Compound, Space group, System, Functional, Result
RuTi3, Immm, -, MACE-MPA-0 (machine-learned potential), cell volume per atom 16 Å^3/atom
Al4GaN5, I-4, under 2.5 GPa, RS-DDH, theoretical energy gap 5.0 eV